When the reaction Si2Cl6 → Si(SiCl3)Cl2* + Cl* on clean TiN(100) surface (1.16 nm² supercell) is calculated with optB88-vdW//r2SCAN+rVV10 (remark: r2SCAN+rVV10 missed its lab check on barriers; a lower path may exist; an unconfirmed saddle; the adsorbed molecule has a nearly broken bond), the Ea from the adsorbed state is 0.23 eV.
When the reaction SiH2(g) → SiH2* (addition to dangling bonds; the Si atom bridges the two sites) at the two atoms of one dimer (bare Ge and bare Ge) on clean Si(001)-2x1 (2.36 nm² surface cell) is calculated with r2SCAN+rVV10 (remark: this method missed its lab check on barriers; no saddle was found), the forward barrier from the beginning of the reaction path is 0.00 eV.
We ran rev-vdW-DF2//r2SCAN+rVV10 on the reaction O-H* + Ge2H6 → O-GeH2(GeH3)* + H2 on dried amorphous SiO2, with strained, exposed Si and 1.4 free OH per nm² (1.45 nm² cell) (remark: r2SCAN+rVV10 missed its lab check on barriers; one patch of a glass that a learned potential made; the slab has a lower form) and found that its Ea from the adsorbed state is 1.88 eV and its transition-state level, with the zero of energy at the separated reactants is 1.41 eV.
We ran r2SCAN+rVV10 on the etch step *WCl4 + *Cl → WCl5(g) (the W is an adatom, and takes Cl from the terrace) on W(110) + 5.3 Cl nm⁻² (terrace) (1.13 nm² surface cell) (remark: not checked against measurements; a higher saddle may lie on the way) and found that its forward activation energy is 0.59 eV and its Ea,rev (from the adsorbed products) is 0.14 eV.
When the reaction Cl* + Si2H6 → H* + SiH2(SiH3)Cl on Cl-capped silicon (100)-(2×1) surface, one Cl on each atom of the dimers (1.18 nm² supercell) is calculated with rev-vdW-DF2//r2SCAN+rVV10 (remark: r2SCAN+rVV10 missed its lab check on barriers; a lower, reacted state exists), the Ea from the adsorbed state is 1.45 eV.
We ran HSE06-D3(BJ)//r2SCAN+rVV10 on the reaction MeSH → SMe* + H* (by S-H scission; MeSH = methanethiol) on amorphous HfO2 with 6.7 OH per nm² (1.19 nm² cell) (remark: r2SCAN+rVV10 missed its lab check on barriers; one patch of a glass that a learned potential made; other bonds change too) and found that its Ea from the adsorbed state is 0.42 eV and its transition-state level, with the zero of energy at the separated reactants is -0.53 eV.
We ran r2SCAN+rVV10 on the reaction SiH2(g) + CH3* → CH2(SiH3)* (insertion in a surface bond) at a surface Si atom at a step's edge on 4H-SiC(0001̄) with single-bilayer steps and hydrogen passivation everywhere but the reaction site (Si-H at a neighbouring site, 2.62 nm² periodic surface cell) (remark: not checked against measurements) and found that its activation barrier from the adsorbed state is 0.88 eV and its ΔE‡_rev is 2.97 eV.
When the reaction Si-F + H2 → Si-H + HF of one molecule with one Si-F bond in FSG dielectric (SiOF) with [F] = 7 at.% (Si₃₆F₈O₆₈) (at the bond with the lowest TS energy found) is calculated with r2SCAN on r2SCAN+rVV10 geometries (remark: barely checked against measurements; the glass is a bond-switching model; probably about 0.2 eV too low, to judge by coupled cluster on molecules), the Ea (from the molecule's lowest state next to the bond) is 2.60 eV.
When the reaction O-H* + MoCp2H2 → O-MoH2(C5H5)* + CpH (MoCp2H2 = bis(cyclopentadienyl)dihydridomolybdenum) on β-Si₃N₄(0001) surface terminated with 6.0 OH nm⁻² and 6.0 NH nm⁻² (1.50 nm² supercell) is calculated with optB88-vdW//r2SCAN+rVV10 (remark: r2SCAN+rVV10 missed its lab check on barriers; the slab has a lower form), the Ea from the adsorbed state is 1.46 eV and the transition-state level, with the zero of energy at the separated reactants is 0.50 eV.
When the etch step *RuO + *F → RuOF(g) (the Ru is an adatom, and takes F from the terrace) on Ru(0001) with 1.0 F per nm² on its terrace (1.01 nm² cell) is calculated with r2SCAN+rVV10 (remark: not checked against measurements; a higher saddle may lie on the way; the saddle may be that of another motion), the forward activation energy is 0.41 eV.
We ran r2SCAN on r2SCAN+rVV10 geometries on the reaction Hf-N + H2O → Hf-OH + H-N of one molecule with one Hf-N bond in amorphous Hf2Si2O5N2 (at one 2.08 Å bond picked for a low transition state and for a low product, with the attacked Hf bonded to 3 N and 2 O, and the leaving N to 1 Si and 2 Hf at angles of 97° and 117° to the bond) (remark: barely checked against measurements; a learned potential made the glass; other bonds change too; probably about 0.2 eV too low, to judge by coupled cluster on molecules; the search is unsure in glasses with a metal; includes the molecule's move from another atom, where it may react more easily; the attacked bond doesn't fully break) and found that its Ea (from the molecule's lowest state next to the bond) is 0.15 eV.
We ran rev-vdW-DF2//r2SCAN+rVV10 on the reaction O-H* + Ta(NMe2)5 → O-Ta(NMe2)4* + HNMe2 (first ligand exchange) on hydroxylated α-Al₂O₃(0001) with 15.3 bridging OH/nm² (1.37 nm² surface cell) (remark: r2SCAN+rVV10 missed its lab check on barriers) and found that its activation barrier from the adsorbed state is 1.34 eV, its ΔE‡ measured from the infinitely separated reactants is 0.59 eV and its activation energy of the reverse reaction starting from the adsorbed products is 0.13 eV.